Calculations on a substitutional Au impurity (AuC) in C (Fd3̄m) (charge +2, spin 1/2, about C3v symmetry, nucleus: C with 4 C at 1.52 to 1.54 Å, 3.64 Å from the atom with the most spin, mean of 3 alike) with r2SCAN on HSE06 geometries (remark: in a test radical the isotropic part was over 25% off the all-electron value) yield a ¹³C isotropic hyperfine parameter a_iso of 8.67 MHz and a ¹³C anisotropic hyperfine parameter b (A∥ = a + 2b) of 1.66 MHz.
Calculations on the Al–Cl complex (AlSi–ClC) in 4H-CSi (4H polytype, charge +1, spin 1/2, on the hexagonal site of C and the hexagonal site of Si, about Cs symmetry, nucleus: C with 4 Si at 1.83 to 1.91 Å, 1.83 Å from the atom with the most spin) with HSE06 yield a ¹³C isotropic hyperfine parameter a_iso of 27.8 MHz, a ¹³C anisotropic hyperfine parameter b (A∥ = a + 2b) of 1.50 MHz, a net unpaired spin inside the atomic Voronoi polyhedron of 0.028 electrons, a site-projected net spin of s character (PAW sphere) of 0.004 electrons and a PAW-sphere p spin population of the atom of 0.002 electrons.